formula	method	remark	ΔH<sub>r</sub>(T = 298 K) [kJ/mol]
gas-phase reaction HN(CH3)2 → CH3NCH2 + H2	ωB97M(2)//PBE0-D3(BJ)	not checked against measurements	102.2